r2SCAN meta-GGA gives the (001) facet of Sc3P2 in Pnma, #62 (top layer half a layer of P, then Sc, Sc, P, Sc, Sc, P, Sc, Sc and 2 P) a direction-averaged surface stress (tensile positive) of 0.6 N/m. r2SCAN meta-GGA gives the (100) facet of LaRhIrGe2 in P4/nmm, #129 (top layer LaRhIrGe2, then LaRhIrGe2) a direction-averaged surface stress (tensile positive) of 1.8 N/m. r2SCAN meta-GGA gives the (010) surface of CuGaTeS in Cc (ending in Ga over TeS) a direction-averaged surface stress (tensile positive) of 0.5 N/m. r2SCAN meta-GGA gives the (001) facet of La(H2PO2)3 in P-1, #2 (top layer H2P, then O) a direction-averaged surface stress (tensile positive) of 0.2 N/m.